DFT results

At the hybrid DFT (HSE06) level, a (100)-oriented Cs₂SnCl₂I₂ surface (space group I4/mmm) (13.8 Å thin film) shows a mean distance to the nearest neighbour of 3.117 Å, a distance between the film's outermost nuclei of 11.29 Å and a shortest distance between two atoms of 2.648 Å.